With MS0, we obtain for FrInSe2 (R-3m) a formation energy from the elements of -0.83 eV/atom. With r²SCAN+SOC, we obtain for ZrTe$_2$S$_6$ (C2/m, #12) (remark: doubtful: it includes the strain energy of another functional's geometry) a formation energy from the elements of -0.53 eV/atom. Calculations on HfRuIrGa (F$\bar{4}$3m, #216) with r²SCAN yield a formation energy from the elements of -0.88 eV/atom. With r²SCAN+rVV10, we obtain for MgSnZn$_2$O$_4$ (Pmm2, #25) a formation energy from the elements of -1.80 eV/atom. With PBEsol, we obtain for MgIn$_3$Ga$_2$O$_8$ (Imm2, #44) a formation energy from the elements of -1.79 eV/atom. Calculations on Ti$_3$C (Cmmm, #65) with WC (remark: doubtful: it includes the strain energy of another functional's geometry) yield a formation energy from the elements of -0.44 eV/atom. Calculations on CaCdAg$_4$ (F$\bar{4}$3m, #216) with PBEsol yield a formation energy from the elements of -0.21 eV/atom. Calculations on K$_4$AuHCl$_2$ (P2/m, #10) with r²SCAN+D3(BJ)-ATM yield a formation energy from the elements of -1.25 eV/atom. Calculations on ScCuSnS$_3$ (Cmc2$_1$, #36) with LDA (remark: doubtful: it includes the strain energy of another functional's geometry) yield a formation energy from the elements of -1.11 eV/atom. Calculations on Nb$_3$W$_2$Al (P4/mmm, #123) with HSE06 yield a formation energy from the elements of -0.15 eV/atom. With SCAN, we obtain for TaTi$_5$C$_6$ (P$\bar{3}$m1, #164) (remark: doubtful: it includes the strain energy of another functional's geometry) a formation energy from the elements of -0.99 eV/atom. Calculations on Sr$_2$MoWO$_6$ (P$\bar{1}$, #2) with BEEF-vdW yield a formation energy from the elements of -2.43 eV/atom. Calculations on B$_3$As$_2$N (P3m1, #156) with PET-OMat-S (machine-learned potential) yield a formation energy from the elements of 0.17 eV/atom. With r²SCAN-L, we obtain for SrCaPb$_2$TeSe$_3$ (Pm, #6) a formation energy from the elements of -1.35 eV/atom. Calculations on ZrMo$_4$VN$_6$ (R3, #146) with PBEsol yield a formation energy from the elements of -0.76 eV/atom. With MS-PBEl, we obtain for Ti$_2$SnN (R$\bar{3}$m, #166) a formation energy from the elements of -1.03 eV/atom.